Simulation summary

Formula  Space group  Case  Functional  Remark  Result  lab value
VCo3Al2  P4/mmm  on the lattice of ZrCo3Al2  r²SCAN+rVV10  -  net moment 0.42 μB per atom  -
InGa3PBi3  Pmm2  -  PET-OMat-S (machine-learned potential)  -  bulk modulus 38 GPa  -
Mg2Cd2Se3Te  Cm  -  DFT (r2SCAN)  -  volume 23.3 Å³ per atom  -
orthorhombic HfO6Pb2Sn  Imm2  -  TASK  -  mean electron mass 0.44 electron masses  -
monoclinic BeMg3SeTe3  Cm  -  DFT (PBEsol)  -  lowest optical phonon at the zone centre (negative if imaginary) 35.25 cm⁻¹; mean electronic relative permittivity 6.021; long-wavelength refractive index (mean over directions) 2.454  -
monoclinic AlBiTe3  P2_1/m  -  DFT (r2SCAN)  -  lowest optical phonon at the zone centre (negative if imaginary) 17.67 cm⁻¹  -
tetragonal Ag5Hf  P4/mmm  +2% equibiaxial strain in (001)  r²SCAN+SOC  -  density of states within about 0.2 eV of the Fermi level 0.572 states/eV per atom; mean in-plane stress, positive in tension 1.113 GPa  -
D022 TaNi3  I4/mmm  -  LDA (VWN)  -  density of states within about 0.2 eV of the Fermi level 0.372 states/eV per atom; mean Fermi velocity 4.415 10⁵ m/s  -
trigonal Cl6KMgRh  P312  -  DFT (PBEsol)  doubtful  hole mass (harmonic mean over directions) 3.885 m_e  -
tetragonal AuSbSr2  P4/mmm  -  vdW-DF3-opt1  -  density of states within about 0.2 eV of the Fermi level 0.313 states/eV per atom; mean Fermi velocity 6.133 10⁵ m/s  -
cubic AuInNi  F-43m  at the lattice parameters of AuAgIn  DFT-LDA  without LO-TO splitting  top optical phonon 147 cm⁻¹  -
tetragonal CuGa2LiSe4  I-4  +0.75% axial strain in the [110] direction  vdW-DF  -  energy relative to the unstrained cell 0.211 meV/atom; uniaxial stress, positive in tension 0.367 GPa  -
hexagonal Pt3Si2Sr  P6/mmm  -  SevenNet-0 (machine-learned potential)  -  volume 18.2 Å³ per atom  -
rhombohedral BiCl6CsCu2  R-3  -3% strain along [0001], no Poisson relaxation  DFT (r2SCAN)  -  calculated smallest direct gap 2.340 eV  -
GeHf3O8  P2/m  -  PET-OMAD-S (machine-learned potential)  -  lowest optical phonon at the zone centre (negative if imaginary) 81.80 cm⁻¹  -
WTaNbMo3  Cmm2  -  DFT (r2SCAN)  -  density 12.60 g/cm³; mean distance to the nearest neighbour 2.741 Å; lattice constant a 3.200 Å; lattice constant b 4.556 Å; lattice constant c 13.48 Å; mean distance from the W site to its 14 nearest neighbours 2.927 Å  -
monoclinic As2CaOS3  Cm  -  SevenNet-l3i5 (machine-learned potential)  without LO-TO splitting  top optical phonon 641 cm⁻¹  -
NiAs-type PtSn  P63/mmc  -  DFT (r2SCAN)  -  energy of formation -0.61 eV per atom  formation enthalpy = -117 kJ/mol (NiAs type, 298 K)
tetragonal H5Rb2Y  I4mm  -  hybrid DFT (HSE06)  -  energy of formation -0.19 eV per atom  -
hexagonal CNiV  P-62m  -  DFT (PBEsol)  -  bulk modulus 316 GPa  -
tetragonal Ge3Pb  I-42d  -  SevenNet-l3i5 (machine-learned potential)  -  volume 28.3 Å³ per atom  -
orthorhombic Hf2In3Ir3Mg3Zr  Imm2  -  hybrid DFT (HSE06)  -  volume 17.7 Å³ per atom  -
rhombohedral F6NiW  R-3  -  HSE12s  -  net moment 0.00 μB per atom  -
trigonal GeLu3S2  P-3m1  -  DFT (r2SCAN)  -  resistivity at 300 K 31.8 μΩ cm  -
trigonal Ge2O6Zr  P-31m  -  rigid-ion Morse (force field)  -  shear modulus (Hill average) 150.5 GPa; Young's modulus (Hill average) 379.8 GPa; elastic constant C11 485.9 GPa; elastic constant C12 173.4 GPa; elastic constant C13 175.7 GPa; elastic constant C33 385.2 GPa  -
Mg3Zn2STe4  Cm  -  DFT (PBEsol)  without LO-TO splitting  top optical phonon 323 cm⁻¹  -
trigonal AgAl2Au2Mg  P-3m1  -  SevenNet-l3i5 (machine-learned potential)  -  energy of formation -0.39 eV per atom  -
rhombohedral titanium monofluoride (TiF)  R-3m  ε_biax = +2% in the (0001) plane, all other strains zero  HSE06+D3(BJ)  -  calculated band gap 0.00 eV  -
hexagonal Al3NiY3Zn2  P-62m  -  DFT (r2SCAN)  -  lattice constant a 6.986 Å; lattice constant c 4.153 Å; density 5.082 g/cm³; mean distance to the nearest neighbour 2.717 Å  -
tetragonal BrInO4Sb2  P4/mmm  -  hybrid DFT (HSE06)  -  onset of strong absorption (10 per μm) 3.750 eV; reflectance at 589 nm 17.07 %; refractive index at 589 nm 2.408; extinction coefficient at 589 nm 0.000; refractive index at 193 nm 2.936; extinction coefficient at 193 nm 2.000  -
tetragonal Ag2CoCuN2Sr4  I4/mmm  -  PBEsol+DMFT  -  largest lasting moment of a d shell in the paramagnet 2.779 μB; largest instantaneous moment of a d shell 2.917 μB  -
LiNaAl2S4  I-4  -  DFT (PBEsol)  -  mean electron mass 0.58 electron masses  -